In the lab, Ag2Se (P212121) shows a hole mass of 0.54 m_e. At the LDA+SOC level, cubic Ag2Se in #224 shows a hole eff. mass (directional harmonic avg.) of 0.737 m₀.

At the GGA-PBEsol level, monoclinic ZrCaSi2O7 in #5 shows a hole eff. mass (directional harmonic avg.) of 2.599 m₀.